DFT results

When a (110)-oriented ordered Cd<sub>0.25</sub>Zn<sub>0.75</sub>S surface (P-43m) (top layer S, then 2 Zn, from the bulk band edges) is calculated with r2SCAN, the ionization energy is 6.38 eV.